DFT results

With RPBE//rev-vdW-DF2, we obtain for adsorbed CH3CH2I on Ru(0001) bearing 2.9 preadsorbed trimethylenemethane (tmm) units per nm² (1.02 nm² cell, tmm: trimethylenemethane) (remark: the same calculation in rev-vdW-DF2 missed its lab check on clean surfaces; it binds differently on the clean surface) a change in adsorption energy from the clean surface (positive if weaker) of 0.58 eV.